DFT results

In2Ta3Te6 (space group R32) by r²SCAN+rVV10 => band centre from the Fermi level (filled shells, Te 5s) -11.66 eV, electrons per atom (filled shells, Te 5p) 4.2, band centre from the Fermi level (filled shells, Te 5p) -3.32 eV
tetragonal ZrAu (space group P4/nmm) by r2SCAN => absorption of a small sphere in water (400 to 700 nm) 11 μm²/μm³, absorption of a small sphere in water (700 to 1350 nm) 4.9 μm²/μm³
Sr8Au2In (space group C2/m) by r2SCAN => states at Fermi level with spin-orbit coupling 0.72 per eV per atom
Na3RhCl6 (space group P-31c) by r2SCAN => electron mass (in the ab plane) 8.4 m_e, electron mass (along c) 2.7 m_e